DFT results

1. Nb4VMo in P-3m1: HSE density of states within about 0.2 eV of the Fermi level 0.958 states/eV per atom
2. Au5ZnAl2 in Cmmm: GGA-PBEsol formation energy -0.3 eV per atom
3. In3IrAu2 in P4/mmm: r²SCAN volume 19 Å³ per atom
4. Hf2MoIn in P4/mmm: PET-OMat-S (machine-learned potential) lowest optical phonon at the zone centre (negative if imaginary) 83.97 cm⁻¹